DFT (r2SCAN) run on LiCu2PSe4 [I-42m] finished: closest P–Se contact distance = 2.25 Å, closest Cu–Se contact distance = 2.40 Å, closest Li–Se contact distance = 2.59 Å